Simulation summary

formula  symmetry  case  method  remark  result
Ca1 Ga2 Zn1  R-3m  -  PET-OMAD-S (machine-learned potential)  -  lowest optical phonon at the zone centre (negative if imaginary) 61.52 cm⁻¹
ordered Ga0.2Sc0.6In0.2N  Imm2  -  PBEsol  -  lowest optical phonon at the zone centre (negative if imaginary) 25.21 cm⁻¹
TaNbSi2C4  P3m1  -4.5% biaxial strain in the (10-10) plane, other dimensions held  r2SCAN  -  lowest optical phonon at the zone centre (negative if imaginary) 57.86 cm⁻¹
Hf5 Pd3  P4/mmm  at the lattice parameters of Hf5Ni3  r2SCAN  -  lowest optical phonon at the zone centre (negative if imaginary) 50.96 cm⁻¹
Lu2 O2 Te1  P-3m1  -  r2SCAN  -  lowest optical phonon at the zone centre (negative if imaginary) 99.25 cm⁻¹
K1 S3 Sn1  P-1  under biaxial strain of -1.5% in the (001) plane  PBEsol  -  lowest optical phonon at the zone centre (negative if imaginary) 60.91 cm⁻¹
Ge6 S2 Se3 Te1  P2/m  -  PBEsol  -  lowest optical phonon at the zone centre (negative if imaginary) -100.0 cm⁻¹
ordered Ge0.8Sn0.2Te  Immm  -  r2SCAN  -  lowest optical phonon at the zone centre (negative if imaginary) -103.7 cm⁻¹
SrCa2O3  P-3m1  at 2 GPa  r2SCAN  -  lowest optical phonon at the zone centre (negative if imaginary) 125.5 cm⁻¹; mean lattice thermal conductivity at 300 K 11.57 W/(m K); lattice thermal conductivity across the c axis at 300 K 12.38 W/(m K); lattice thermal conductivity along the c axis at 300 K 9.963 W/(m K); mean lattice thermal conductivity at 300 K with a single isotope of each element 11.71 W/(m K)
ordered Ba0.5Sr0.5ZnSi  P-3m1  -  PBEsol  -  lowest optical phonon at the zone centre (negative if imaginary) 77.09 cm⁻¹
Ag1 Al4 La1 Mg1  P4/mmm  -  SOGGA  -  lowest optical phonon at the zone centre (negative if imaginary) 91.54 cm⁻¹
Al2 In2 N7 Sc3  R-3m  under biaxial strain of -2% in the (0001) plane  PET-OMat-S (machine-learned potential)  -  lowest optical phonon at the zone centre (negative if imaginary) 74.64 cm⁻¹
hafnium(IV) silicate (HfSiO4)  Pnc2  at the lattice parameters of SiGeO4  r2SCAN  doubtful: two programs disagree under PBEsol  lowest optical phonon at the zone centre (negative if imaginary) -76.65 cm⁻¹
delafossite copper indium oxide  -  under +1.2% shear between [11-20] and [1-100]  LDA  -  lowest optical phonon at the zone centre (negative if imaginary) 124.0 cm⁻¹
ZnTiF6  R-3  -  r2SCAN  -  lowest optical phonon at the zone centre (negative if imaginary) 102.3 cm⁻¹; mean electronic relative permittivity 2.543; long-wavelength refractive index (mean over directions) 1.595; birefringence (extraordinary less ordinary index) 0.015
ordered In0.4Al0.6As0.8Sb0.2  R3m  -  r2SCAN  -  lowest optical phonon at the zone centre (negative if imaginary) 35.20 cm⁻¹; mean lattice thermal conductivity at 300 K 18.19 W/(m K); lattice thermal conductivity across the c axis at 300 K 21.51 W/(m K); mean lattice thermal conductivity at 300 K with a single isotope of each element 18.25 W/(m K)
H5 In1 K2  P4/mmm  -  N12  -  lowest optical phonon at the zone centre (negative if imaginary) 67.67 cm⁻¹; mean electronic relative permittivity 3.263; long-wavelength refractive index (mean over directions) 1.806
Br2 Li1  P-1  -  r2SCAN  -  lowest optical phonon at the zone centre (negative if imaginary) 33.36 cm⁻¹; mean electronic relative permittivity 3.602; long-wavelength refractive index (mean over directions) 1.898
NaHf2N3  P-3m1  +1% biaxial strain in the (0001) plane  HSE06  -  lowest optical phonon at the zone centre (negative if imaginary) 68.32 cm⁻¹
Co1 Mn2 Zn1  P4mm  -  HSE06  -  lowest optical phonon at the zone centre (negative if imaginary) 144.1 cm⁻¹
Al4 Sc1 Ta1  F-43m  -  PET-OMat-S (machine-learned potential)  -  lowest optical phonon at the zone centre (negative if imaginary) 126.2 cm⁻¹
Al3 As1 N1 P1  Imm2  7.5 GPa  r2SCAN  -  lowest optical phonon at the zone centre (negative if imaginary) 102.7 cm⁻¹; mean lattice thermal conductivity at 300 K 29.47 W/(m K); mean lattice thermal conductivity at 300 K with a single isotope of each element 29.47 W/(m K)
wolfram (W)  Pm-3n  -  HSE06  -  lowest optical phonon at the zone centre (negative if imaginary) 99.78 cm⁻¹
KAgSO4  I-4  -  PBEsol  -  lowest optical phonon at the zone centre (negative if imaginary) -28.70 cm⁻¹; mean electronic relative permittivity 2.405; long-wavelength refractive index (mean over directions) 1.551; birefringence (extraordinary less ordinary index) -0.010